DFT-HSE06 predicts that a neutral Ru-on-Fe antisite (site 1 of 3) in Sr4RuFe3O12 (P4/mmm) (40-atom cell) (remark: doubtful: the cells may be in different spin or electronic states, so their differences needn't come from the stated change) has a mean density of states in a window of roughly ±0.4 eV centred on EF of 0.003 states/eV per atom and a net magnetic moment of the simulation cell (spin only) of 32 Bohr magnetons. DFT-HSE06 predicts that the point defect Ag_In (site 1 of 2) in In5 Ti2 (P4/mbm) (1-in-20 replacement) has a substitution energy of 0.63 eV. PET-OMat-S (machine-learned potential) predicts that the neutral point defect Ga_Si (4-fold site) in Ga1 La2 Ni4 Si3 (P4̄m2) (30-atom cell, chemical potentials of the pure elements) has a ΔEf of 0.35 eV. PET-OMat-S+D3(BJ) (machine-learned potential) gives stannite Cu₂CdGeS₄ an elastic tensor component C44 of 36.38 GPa, a polycrystalline Poisson's ratio ν (Hill average) of 0.352, a longitudinal sound speed in the polycrystalline material of 4.912 km/s, a transverse elastic wave velocity in the polycrystal of 2.348 km/s and a Debye temperature from elastic constants of 292.2 K. DFT-PBEsol predicts that the neutral point defect v_Zr in ordered Hf₀.₅Zr₀.₅O₂ (I4₁/amd) (24-atom supercell) (remark: doubtful: the moment doesn't fit the electron count, so bands are partly filled on this k-mesh) has a net magnetic moment of the simulation cell (spin only) of 2.781 Bohr magnetons and a max. atomic spin moment ms of 0.280 Bohr magnetons. BEEF-vdW gives Hf5 In1 N4 (C2/m) an average volume per atom of 14.4 Å³/atom. MACE-MPA-0 (machine-learned potential) gives the neutral point defect v_Ni in Hf2 Ni4 Sb4 Zr1 (I4̄2m) (33-atom cell, chemical potentials of the pure elements) a ΔEf of 1.37 eV. SevenNet-l3i5 (machine-learned potential) gives the point defect Ti_Zr in Cu2 Ga1 Zr1 (P6₃/mmc) (1-in-8 replacement) a substitution energy of 0.47 eV. DFT-HSE06 gives the (100) surface of Ag1 Cu1 Mg1 (P4/nmm) (7.6 Å thick) a work function φ of 3.81 eV. DFT-r2SCAN predicts that a neutral Ga vacancy (site 4 of 7) in Ga7P6Sb (R3m) (42-atom cell, from the pure elements) has a ΔEf of 4.41 eV. DFT (LDA) predicts that the (112̄0) surface of Au2 Pd1 (R3̄m) (7.1 Å thick) (remark: doubtful: it includes the strain energy of another functional's geometry) has a surface formation energy of 1.94 J/m². DFT-HSE06 predicts that the point defect Ag_Nb in Nb3 Te4 (P6₃/m) (1-in-12 replacement) has a mean density of states in a window of roughly ±0.4 eV centred on EF of 0.276 states/eV per atom.